DFT results

formula	symmetry	case	method	result
PtMgSr(100) surface	Pnma	-	r2SCAN	surface energy 0.84 J/m2
Sr3Ge2P4	P21/c	-	r2SCAN	electronic permittivity by r2SCAN 8.74
Pd2PrO4	I41/a	-	r2SCAN	density 7.78 g/cm³; energy above competing phases -37 meV/atom; states at Fermi level 0.55 per eV per atom
tetragonal CoBa2Si2O7	-	-	r²SCAN+U	largest atomic moment 2.54 μB; magnetisation 0.00 T; lead of parallel spins over the best other order -3 meV per magnetic atom
ScKTe2(10-14) surface	R-3m	-	r2SCAN	ionization potential 4.60 eV
Ca2BiO2(AsO4)	Cmc21	(130) surface	r2SCAN	surface energy 0.62 J/m2
Fe6SiB2(100) surface	Immm	-	r2SCAN	work function 3.92 eV
Pb3Zn3V2TeO14	P321	gap: HSE06, wavelength: 589, thickness: 500	r²SCAN with independent particles and HSE06's gap	spread of the onset of absorption between polarisations 0.00 eV; absorption coefficient at 589 nm 0.00 per μm; limiting solar efficiency of a film 500 nm thick 0.0 %; electronic permittivity by independent particles 4.08; Abbe number 26.3